First-principles data

monoclinic YScTa2O8 (P2), under biaxial strain of +0.5% in the (001) plane
functional: DFT-LDA
calculated E_g^dir: 4.081 eV

Al2TaNbO8 (Cm)
functional: DFT (PBEsol)
calculated E_g^dir: 3.904 eV

orthorhombic ordered Sn0.25Si0.75O2 (Cmmm), uniaxially strained by +1.2% along [100]
functional: revPBE+D3(BJ)
calculated E_g^dir: 3.425 eV

monoclinic SnPtS4 (P2/m), at a pressure of 2 GPa
functional: HSE06@PBE
calculated E_g^dir: 1.237 eV